First-principles data

## Al(C2H5)2 adsorbed on Al/Ni-terminated NiAl(110)
rev-vdW-DF2 results
shortest adsorbate-to-substrate Al–Ni bond distance: 2.53 Å
shortest adsorbate-surface Al-Al bond length: 2.89 Å
r(Al–C) within the adsorbate: 2.01 Å
adsorbate C–C bond length: 1.54 Å